CuCa in Pnma / r2SCAN / principal component of the electric field gradient at the calcium site -1.91 ×10²¹ V/m² / asymmetry parameter η of the Ca EFG tensor 0.60 / Ca quadrupolar coupling magnitude 1.88 MHz / highest ν_NQR(Ca) 0.388 MHz / principal component of the electric field gradient at the copper site -3.05 ×10²¹ V/m² / asymmetry parameter η of the Cu EFG tensor 0.95
MgAu12Zn6 in R-3 / r2SCAN / principal component of the electric field gradient at the magnesium site 0.11 ×10²¹ V/m² / asymmetry parameter η of the Mg EFG tensor 0.00 / Mg quadrupolar coupling magnitude 0.509 MHz / highest ν_NQR(Mg) 0.153 MHz / principal component of the electric field gradient at the zinc site -1.73 ×10²¹ V/m² / asymmetry parameter η of the Zn EFG tensor 0.67
TlNaK₂P₂ in Ibam / r2SCAN+rVV10 / principal component of the electric field gradient at the potassium site -1.28 ×10²¹ V/m² / asymmetry parameter η of the K EFG tensor 0.43 / K quadrupolar coupling magnitude 1.86 MHz / highest ν_NQR(K) 0.959 MHz / principal component of the electric field gradient at the sodium site 0.66 ×10²¹ V/m² / asymmetry parameter η of the Na EFG tensor 0.32
Pt₅MgSc₆ in Immm / r2SCAN / principal component of the electric field gradient at the magnesium site -0.46 ×10²¹ V/m² / asymmetry parameter η of the Mg EFG tensor 0.43 / Mg quadrupolar coupling magnitude 2.23 MHz / highest ν_NQR(Mg) 0.648 MHz
C₂₄H₃₆F₃NO₂ in P1 / r2SCAN+rVV10 / principal component of the electric field gradient at the nitrogen site -11.8 ×10²¹ V/m² / asymmetry parameter η of the N EFG tensor 0.05 / N quadrupolar coupling magnitude 5.85 MHz / highest ν_NQR(N) 4.46 MHz
C₁₆H₂₂ORu in P1̄ / r2SCAN+rVV10 / principal component of the electric field gradient at the ruthenium site -9.81 ×10²¹ V/m² / asymmetry parameter η of the Ru EFG tensor 0.77 / Ru quadrupolar coupling magnitude 109 MHz / highest ν_NQR(Ru) 30.0 MHz / principal component of the electric field gradient at the oxygen site 0.98 ×10²¹ V/m² / asymmetry parameter η of the O EFG tensor 0.59
In₂Ti₄Hf₂N in I4/mmm / r2SCAN / principal component of the electric field gradient at the nitrogen site 0.22 ×10²¹ V/m² / asymmetry parameter η of the N EFG tensor 0.51 / N quadrupolar coupling magnitude 0.106 MHz / highest ν_NQR(N) 0.093 MHz
GaCrSe3 in Pnma / r2SCAN / principal component of the electric field gradient at the gallium site -1.61 ×10²¹ V/m² / asymmetry parameter η of the Ga EFG tensor 0.64 / Ga quadrupolar coupling magnitude 6.65 MHz / highest ν_NQR(Ga) 3.54 MHz / principal component of the electric field gradient at the chromium site 1.00 ×10²¹ V/m² / asymmetry parameter η of the Cr EFG tensor 0.55